## the reaction Rh(C2H4)2(Cp)* → Rh(C2H4)2* + (Cp)* on Rh(211) precovered with 1.7 (Cp) per nm², 1.78 nm² cell
rev-vdW-DF2 results
remark: this method missed its lab check on clean surfaces' barriers; the layer rearranges into a higher form than its reference, and a lower one may exist; an adsorbate's ring lies on the surface, and has nearly left its metal; an adsorbed state may be short-lived; the saddle has no imaginary mode on a rigid slab; the search may have missed a lower arrangement of the layer; the saddle is mainly another motion than the bond's breaking
activation barrier from the adsorbed reactant: 0.24 eV